EuMoO₄ (0 0 1) surface (I4₁/a), film 5.8 angstroms in thickness by r2SCAN+SOC => largest on-site spin moment 6.414 μB, maximum absolute m_orb over all atomic sites 0.294 μB
CsK₂ScP₂O₈ (P3̄m1), Ca(K) defect, 1/4 substitution by r2SCAN+D3(BJ)-ATM => largest on-site spin moment 0.428 μB